First-principles data

## In4AgNi3Co3Pd in Pm, No. 6
LDA results
remark: doubtful: it includes the strain energy of another functional's geometry
E_mix (ref. PdNi6AgIn4 and PdCo6AgIn4, both Pmm2): 11.45 meV per atom